Calculated properties

Be2SeS in Pmn21
functional: a search for surface states (r2SCAN)
remark: may differ on a face or cut of like energy
calculated portion of the bandgap spanned by surface states: 0.21 eV
calculated in-gap extent of occupied surface states above the bulk VBM: 0.00 eV
calculated intrusion of empty surface bands into the bulk gap: 0.21 eV

ZnBeS₂ (zinc beryllium sulfide) in Pmn2₁
functional: a search for surface states (r2SCAN)
calculated portion of the bandgap spanned by surface states: 0.04 eV
calculated in-gap extent of occupied surface states above the bulk VBM: 0.00 eV
calculated intrusion of empty surface bands into the bulk gap: 0.04 eV

SrSO₄ in P2₁/c
functional: a search for surface states (r2SCAN)
remark: may differ on a face or cut of like energy
calculated portion of the bandgap spanned by surface states: 0.41 eV
calculated in-gap extent of occupied surface states above the bulk VBM: 0.08 eV
calculated intrusion of empty surface bands into the bulk gap: 0.33 eV

GaPO₄ in P2/c
functional: a search for surface states (r2SCAN)
calculated portion of the bandgap spanned by surface states: 0.44 eV
calculated in-gap extent of occupied surface states above the bulk VBM: 0.05 eV
calculated intrusion of empty surface bands into the bulk gap: 0.38 eV

YAuO2 in P63/mmc
functional: a search for surface states (r2SCAN)
calculated portion of the bandgap spanned by surface states: 0.15 eV
calculated in-gap extent of occupied surface states above the bulk VBM: 0.15 eV
calculated intrusion of empty surface bands into the bulk gap: 0.00 eV

CdMgSi₂As₄ in Pc
functional: a search for surface states (r2SCAN)
calculated portion of the bandgap spanned by surface states: 0.32 eV
calculated in-gap extent of occupied surface states above the bulk VBM: 0.00 eV
calculated intrusion of empty surface bands into the bulk gap: 0.32 eV

Ca₄CdO₅ (calcium cadmium oxide) in I4/m
functional: a search for surface states (r2SCAN)
remark: may differ on a face or cut of like energy
calculated portion of the bandgap spanned by surface states: 0.24 eV
calculated in-gap extent of occupied surface states above the bulk VBM: 0.01 eV
calculated intrusion of empty surface bands into the bulk gap: 0.22 eV

ordered BeTe₀.₅Se₀.₅ in Pna2₁
functional: a search for surface states (r2SCAN+rVV10)
remark: may differ on a face or cut of like energy
calculated portion of the bandgap spanned by surface states: 0.22 eV
calculated in-gap extent of occupied surface states above the bulk VBM: 0.00 eV
calculated intrusion of empty surface bands into the bulk gap: 0.22 eV

Ca₇MgCd₂O₁₀ (calcium magnesium cadmium oxide) in Cm
functional: a search for surface states (r2SCAN)
remark: may differ on a face or cut of like energy
calculated portion of the bandgap spanned by surface states: 0.23 eV
calculated in-gap extent of occupied surface states above the bulk VBM: 0.00 eV
calculated intrusion of empty surface bands into the bulk gap: 0.23 eV

SbO₅As in P2₁2₁2₁
functional: a search for surface states (r2SCAN)
remark: may differ on a face or cut of like energy
calculated portion of the bandgap spanned by surface states: 1.18 eV
calculated in-gap extent of occupied surface states above the bulk VBM: 1.18 eV
calculated intrusion of empty surface bands into the bulk gap: 0.00 eV

CdAl2P4H4 in I-4
functional: a search for surface states (r2SCAN)
calculated portion of the bandgap spanned by surface states: 0.38 eV
calculated in-gap extent of occupied surface states above the bulk VBM: 0.38 eV
calculated intrusion of empty surface bands into the bulk gap: 0.00 eV

calcite-type InBO₃, face: (1 0 4), atoms: as cut
functional: a search for surface states (r2SCAN)
calculated portion of the bandgap spanned by surface states: 1.01 eV
calculated in-gap extent of occupied surface states above the bulk VBM: 0.46 eV
calculated intrusion of empty surface bands into the bulk gap: 0.55 eV

Mg₂CdZn₂S₅ (magnesium cadmium zinc sulfide) in Pmm2
functional: a search for surface states (r2SCAN)
remark: may differ on a face or cut of like energy
calculated portion of the bandgap spanned by surface states: 0.02 eV
calculated in-gap extent of occupied surface states above the bulk VBM: 0.02 eV
calculated intrusion of empty surface bands into the bulk gap: 0.00 eV

ZnMg₂₃Sb₄As₄N₈ in Amm2
functional: a search for surface states (r2SCAN)
remark: may differ on a face or cut of like energy
calculated portion of the bandgap spanned by surface states: 0.00 eV
calculated in-gap extent of occupied surface states above the bulk VBM: 0.00 eV
calculated intrusion of empty surface bands into the bulk gap: 0.00 eV

Al₂BeCuGeAs₃S₂ in C222
functional: a search for surface states (r2SCAN)
calculated portion of the bandgap spanned by surface states: 0.00 eV
calculated in-gap extent of occupied surface states above the bulk VBM: 0.00 eV
calculated intrusion of empty surface bands into the bulk gap: 0.00 eV

BeAg₂SiSe₂S₂ in Pc
functional: a search for surface states (r2SCAN+rVV10)
calculated portion of the bandgap spanned by surface states: 0.07 eV
calculated in-gap extent of occupied surface states above the bulk VBM: 0.07 eV
calculated intrusion of empty surface bands into the bulk gap: 0.00 eV

BeTe in F-43m
functional: a search for surface states (r2SCAN+rVV10)
calculated portion of the bandgap spanned by surface states: 0.35 eV
calculated in-gap extent of occupied surface states above the bulk VBM: 0.00 eV
calculated intrusion of empty surface bands into the bulk gap: 0.35 eV

GaCaB₃O₇ in Cmme, face: (2 0 1), atoms: as cut
functional: a search for surface states (r2SCAN)
calculated portion of the bandgap spanned by surface states: 3.10 eV
calculated in-gap extent of occupied surface states above the bulk VBM: 0.30 eV
calculated intrusion of empty surface bands into the bulk gap: 2.80 eV

BeGaAl2GeN5 in Cmc21
functional: a search for surface states (r2SCAN)
calculated portion of the bandgap spanned by surface states: 0.00 eV
calculated in-gap extent of occupied surface states above the bulk VBM: 0.00 eV
calculated intrusion of empty surface bands into the bulk gap: 0.00 eV

Mg2Be4GaAl3N8 in P-3m1
functional: a search for surface states (r2SCAN)
calculated portion of the bandgap spanned by surface states: 0.17 eV
calculated in-gap extent of occupied surface states above the bulk VBM: 0.00 eV
calculated intrusion of empty surface bands into the bulk gap: 0.17 eV

MgBe₃Te₄ (magnesium beryllium telluride) in P6₃mc
functional: a search for surface states (r2SCAN+rVV10)
remark: may differ on a face or cut of like energy
calculated portion of the bandgap spanned by surface states: 0.26 eV
calculated in-gap extent of occupied surface states above the bulk VBM: 0.00 eV
calculated intrusion of empty surface bands into the bulk gap: 0.26 eV

monoclinic Ga2S3 in Cc
functional: a search for surface states (r2SCAN)
calculated portion of the bandgap spanned by surface states: 0.05 eV
calculated in-gap extent of occupied surface states above the bulk VBM: 0.01 eV
calculated intrusion of empty surface bands into the bulk gap: 0.04 eV

Al₂ZnP₂S in Pmn2₁
functional: a search for surface states (r2SCAN)
calculated portion of the bandgap spanned by surface states: 0.09 eV
calculated in-gap extent of occupied surface states above the bulk VBM: 0.00 eV
calculated intrusion of empty surface bands into the bulk gap: 0.09 eV

AgAl3As2S2 in P-4m2
functional: a search for surface states (r2SCAN)
calculated portion of the bandgap spanned by surface states: 0.00 eV
calculated in-gap extent of occupied surface states above the bulk VBM: 0.00 eV
calculated intrusion of empty surface bands into the bulk gap: 0.00 eV

Zn3BeAl8O16 in P-4m2
functional: a search for surface states (r2SCAN)
remark: may differ on a face or cut of like energy
calculated portion of the bandgap spanned by surface states: 0.83 eV
calculated in-gap extent of occupied surface states above the bulk VBM: 0.47 eV
calculated intrusion of empty surface bands into the bulk gap: 0.35 eV

MoW₃Ga₂Cu₂O₁₆ in P1
functional: a search for surface states (r2SCAN)
remark: may differ on a face or cut of like energy; a learned potential puts a cut that couldn't be used 0.27 J/m² lower
calculated portion of the bandgap spanned by surface states: 0.00 eV
calculated in-gap extent of occupied surface states above the bulk VBM: 0.00 eV
calculated intrusion of empty surface bands into the bulk gap: 0.00 eV

CrVO4-type InPO4 in Cmcm
functional: a search for surface states (r2SCAN)
calculated portion of the bandgap spanned by surface states: 0.18 eV
calculated in-gap extent of occupied surface states above the bulk VBM: 0.17 eV
calculated intrusion of empty surface bands into the bulk gap: 0.02 eV

Be₂ZnMgSe₃S in Pm
functional: a search for surface states (r2SCAN+rVV10)
remark: may differ on a face or cut of like energy
calculated portion of the bandgap spanned by surface states: 0.34 eV
calculated in-gap extent of occupied surface states above the bulk VBM: 0.17 eV
calculated intrusion of empty surface bands into the bulk gap: 0.17 eV

Mg₂ZnBeTe₄ (magnesium zinc beryllium telluride) in Pc
functional: a search for surface states (r2SCAN+rVV10)
remark: may differ on a face or cut of like energy
calculated portion of the bandgap spanned by surface states: 0.02 eV
calculated in-gap extent of occupied surface states above the bulk VBM: 0.00 eV
calculated intrusion of empty surface bands into the bulk gap: 0.02 eV

Ra₄In₇AlTe₁₆ (radium indium aluminum telluride) in Pm
functional: a search for surface states (r2SCAN+rVV10)
remark: may differ on a face or cut of like energy
calculated portion of the bandgap spanned by surface states: 0.02 eV
calculated in-gap extent of occupied surface states above the bulk VBM: 0.02 eV
calculated intrusion of empty surface bands into the bulk gap: 0.00 eV

CH₃NH₃TlGe₂Cl₆ in P1
functional: a search for surface states (r2SCAN+rVV10)
calculated portion of the bandgap spanned by surface states: 0.02 eV
calculated in-gap extent of occupied surface states above the bulk VBM: 0.00 eV
calculated intrusion of empty surface bands into the bulk gap: 0.02 eV

Ga₃AsTe₃ in R3m
functional: a search for surface states (r2SCAN+rVV10)
calculated portion of the bandgap spanned by surface states: 0.00 eV
calculated in-gap extent of occupied surface states above the bulk VBM: 0.00 eV
calculated intrusion of empty surface bands into the bulk gap: 0.00 eV